{"compound": "LiCu2VSe4", "space_group": "P-42m", "system": "temperature: 300", "method": "Boltzmann equation in r2SCAN", "isotropic average of the lattice thermal conductivity at 300 K at the r2SCAN level [W/mK]": 7, "smallest eigenvalue of the κL tensor at 300 K (r2SCAN-BTE) [W/mK]": 4.35, "ratio of maximum to minimum directional lattice thermal conductivity at 300 K from the Boltzmann transport equation with the r2SCAN functional": 1.91, "average relative linewidth ⟨Γ/ω⟩ at 300 K from the r2SCAN phonon Boltzmann equation [%]": 1.92, "coherence fraction κC/(κP + κC) at 300 K from r2SCAN BTE calculations [%]": 0.85}
{"compound": "CuAlS2", "space_group": "No. 115", "system": "temperature: 300", "method": "Boltzmann equation in r2SCAN", "isotropic average of the lattice thermal conductivity at 300 K at the r2SCAN level [W/mK]": 10.9, "smallest eigenvalue of the κL tensor at 300 K (r2SCAN-BTE) [W/mK]": 8.49, "ratio of maximum to minimum directional lattice thermal conductivity at 300 K from the Boltzmann transport equation with the r2SCAN functional": 1.43, "average relative linewidth ⟨Γ/ω⟩ at 300 K from the r2SCAN phonon Boltzmann equation [%]": 2.65, "coherence fraction κC/(κP + κC) at 300 K from r2SCAN BTE calculations [%]": 0.88}
{"compound": "Tm3O4F", "space_group": "No. 166", "system": "temperature: 300", "method": "Boltzmann equation in r2SCAN", "isotropic average of the lattice thermal conductivity at 300 K at the r2SCAN level [W/mK]": 3.4, "smallest eigenvalue of the κL tensor at 300 K (r2SCAN-BTE) [W/mK]": 2.59, "ratio of maximum to minimum directional lattice thermal conductivity at 300 K from the Boltzmann transport equation with the r2SCAN functional": 1.47, "mean relative phonon linewidth at 300 K (r2SCAN) [%]": 3.6, "coherence fraction κC/(κP + κC) at 300 K from r2SCAN BTE calculations [%]": 15.23}
{"compound": "AlSi3C3N", "space_group": "P3m1", "system": "temperature: 300", "method": "Boltzmann equation in r2SCAN", "isotropic average of the lattice thermal conductivity at 300 K at the r2SCAN level [W/mK]": 306.7, "smallest eigenvalue of the κL tensor at 300 K (r2SCAN-BTE) [W/mK]": 225.91, "ratio of maximum to minimum directional lattice thermal conductivity at 300 K from the Boltzmann transport equation with the r2SCAN functional": 1.54, "average relative linewidth ⟨Γ/ω⟩ at 300 K from the r2SCAN phonon Boltzmann equation [%]": 0.15, "coherence fraction κC/(κP + κC) at 300 K from r2SCAN BTE calculations [%]": 0.04}
{"compound": "chalcopyrite BeSnAs2", "system": "temperature: 300", "method": "Boltzmann equation in r2SCAN", "isotropic average of the lattice thermal conductivity at 300 K at the r2SCAN level [W/mK]": 25.8, "smallest eigenvalue of the κL tensor at 300 K (r2SCAN-BTE) [W/mK]": 23.96, "ratio of maximum to minimum directional lattice thermal conductivity at 300 K from the Boltzmann transport equation with the r2SCAN functional": 1.11, "average relative linewidth ⟨Γ/ω⟩ at 300 K from the r2SCAN phonon Boltzmann equation [%]": 0.27, "coherence fraction κC/(κP + κC) at 300 K from r2SCAN BTE calculations [%]": 0.39}
{"compound": "ZnHfN2", "space_group": "No. 156", "system": "temperature: 300", "method": "Boltzmann equation in r2SCAN", "isotropic average of the lattice thermal conductivity at 300 K at the r2SCAN level [W/mK]": 8.6, "smallest eigenvalue of the κL tensor at 300 K (r2SCAN-BTE) [W/mK]": 7.71, "ratio of maximum to minimum directional lattice thermal conductivity at 300 K from the Boltzmann transport equation with the r2SCAN functional": 1.18, "average relative linewidth ⟨Γ/ω⟩ at 300 K from the r2SCAN phonon Boltzmann equation [%]": 3.32, "coherence fraction κC/(κP + κC) at 300 K from r2SCAN BTE calculations [%]": 2.42}
{"compound": "GaAl2N3", "space_group": "No. 186", "system": "temperature: 300", "method": "Boltzmann equation in r2SCAN", "isotropic average of the lattice thermal conductivity at 300 K at the r2SCAN level [W/mK]": 160.7, "smallest eigenvalue of the κL tensor at 300 K (r2SCAN-BTE) [W/mK]": 96.59, "ratio of maximum to minimum directional lattice thermal conductivity at 300 K from the Boltzmann transport equation with the r2SCAN functional": 2.00, "average relative linewidth ⟨Γ/ω⟩ at 300 K from the r2SCAN phonon Boltzmann equation [%]": 0.23, "coherence fraction κC/(κP + κC) at 300 K from r2SCAN BTE calculations [%]": 0.05}
{"compound": "MgZrN2", "space_group": "R-3m", "system": "temperature: 300", "method": "Boltzmann equation in r2SCAN", "isotropic average of the lattice thermal conductivity at 300 K at the r2SCAN level [W/mK]": 15.7, "smallest eigenvalue of the κL tensor at 300 K (r2SCAN-BTE) [W/mK]": 10.53, "ratio of maximum to minimum directional lattice thermal conductivity at 300 K from the Boltzmann transport equation with the r2SCAN functional": 1.74, "average relative linewidth ⟨Γ/ω⟩ at 300 K from the r2SCAN phonon Boltzmann equation [%]": 1.98, "coherence fraction κC/(κP + κC) at 300 K from r2SCAN BTE calculations [%]": 1.76}
{"compound": "Cs2LiBiO3", "space_group": "No. 198", "system": "temperature: 300", "method": "Boltzmann equation in r2SCAN", "isotropic average of the lattice thermal conductivity at 300 K at the r2SCAN level [W/mK]": 0.81, "smallest eigenvalue of the κL tensor at 300 K (r2SCAN-BTE) [W/mK]": 0.81, "ratio of maximum to minimum directional lattice thermal conductivity at 300 K from the Boltzmann transport equation with the r2SCAN functional": 1.00, "average relative linewidth ⟨Γ/ω⟩ at 300 K from the r2SCAN phonon Boltzmann equation [%]": 4.20, "coherence fraction κC/(κP + κC) at 300 K from r2SCAN BTE calculations [%]": 22.00}
{"compound": "PbMo6O12", "space_group": "No. 148", "system": "temperature: 300", "method": "Boltzmann equation in r2SCAN", "isotropic average of the lattice thermal conductivity at 300 K at the r2SCAN level [W/mK]": 3.36, "smallest eigenvalue of the κL tensor at 300 K (r2SCAN-BTE) [W/mK]": 2.68, "ratio of maximum to minimum directional lattice thermal conductivity at 300 K from the Boltzmann transport equation with the r2SCAN functional": 1.76, "mean relative phonon linewidth at 300 K (r2SCAN) [%]": 2.7, "coherence fraction κC/(κP + κC) at 300 K from r2SCAN BTE calculations [%]": 9.73}
{"compound": "PtSe", "space_group": "No. 84", "system": "temperature: 300", "method": "Boltzmann equation in r2SCAN", "isotropic average of the lattice thermal conductivity at 300 K at the r2SCAN level [W/mK]": 17.3, "smallest eigenvalue of the κL tensor at 300 K (r2SCAN-BTE) [W/mK]": 15.14, "ratio of maximum to minimum directional lattice thermal conductivity at 300 K from the Boltzmann transport equation with the r2SCAN functional": 1.21, "average relative linewidth ⟨Γ/ω⟩ at 300 K from the r2SCAN phonon Boltzmann equation [%]": 0.40, "coherence fraction κC/(κP + κC) at 300 K from r2SCAN BTE calculations [%]": 0.70}
{"compound": "Sc2HfO5", "space_group": "No. 63", "system": "temperature: 300", "method": "Boltzmann equation in r2SCAN", "isotropic average of the lattice thermal conductivity at 300 K at the r2SCAN level [W/mK]": 12.1, "smallest eigenvalue of the κL tensor at 300 K (r2SCAN-BTE) [W/mK]": 9.05, "ratio of maximum to minimum directional lattice thermal conductivity at 300 K from the Boltzmann transport equation with the r2SCAN functional": 1.51, "average relative linewidth ⟨Γ/ω⟩ at 300 K from the r2SCAN phonon Boltzmann equation [%]": 1.56, "coherence fraction κC/(κP + κC) at 300 K from r2SCAN BTE calculations [%]": 3.20}
{"compound": "rutile MnF2", "system": "temperature: 300", "measured": "thermal conductivity = 7.7 W/(m K) (single crystal, along a, 300 K)", "method": "Boltzmann equation in r2SCAN", "remark": "without scattering by spins", "isotropic average of the lattice thermal conductivity at 300 K at the r2SCAN level [W/mK]": 6.7, "smallest eigenvalue of the κL tensor at 300 K (r2SCAN-BTE) [W/mK]": 5.91, "ratio of maximum to minimum directional lattice thermal conductivity at 300 K from the Boltzmann transport equation with the r2SCAN functional": 1.41}
{"compound": "RuTe2", "space_group": "No. 205", "system": "temperature: 300", "method": "Boltzmann equation in r2SCAN", "isotropic average of the lattice thermal conductivity at 300 K at the r2SCAN level [W/mK]": 17.0, "smallest eigenvalue of the κL tensor at 300 K (r2SCAN-BTE) [W/mK]": 17.01, "ratio of maximum to minimum directional lattice thermal conductivity at 300 K from the Boltzmann transport equation with the r2SCAN functional": 1.00, "average relative linewidth ⟨Γ/ω⟩ at 300 K from the r2SCAN phonon Boltzmann equation [%]": 0.20, "coherence fraction κC/(κP + κC) at 300 K from r2SCAN BTE calculations [%]": 2.00}
{"compound": "CdZnO2", "space_group": "No. 115", "system": "temperature: 300", "method": "Boltzmann equation in r2SCAN", "isotropic average of the lattice thermal conductivity at 300 K at the r2SCAN level [W/mK]": 16.3, "smallest eigenvalue of the κL tensor at 300 K (r2SCAN-BTE) [W/mK]": 11.67, "ratio of maximum to minimum directional lattice thermal conductivity at 300 K from the Boltzmann transport equation with the r2SCAN functional": 1.60, "average relative linewidth ⟨Γ/ω⟩ at 300 K from the r2SCAN phonon Boltzmann equation [%]": 1.12, "coherence fraction κC/(κP + κC) at 300 K from r2SCAN BTE calculations [%]": 0.63}
{"compound": "Al4GeSiAs4", "space_group": "No. 160", "system": "temperature: 300", "method": "Boltzmann equation in r2SCAN", "isotropic average of the lattice thermal conductivity at 300 K at the r2SCAN level [W/mK]": 75.9, "smallest eigenvalue of the κL tensor at 300 K (r2SCAN-BTE) [W/mK]": 60.03, "ratio of maximum to minimum directional lattice thermal conductivity at 300 K from the Boltzmann transport equation with the r2SCAN functional": 1.40, "average relative linewidth ⟨Γ/ω⟩ at 300 K from the r2SCAN phonon Boltzmann equation [%]": 0.25}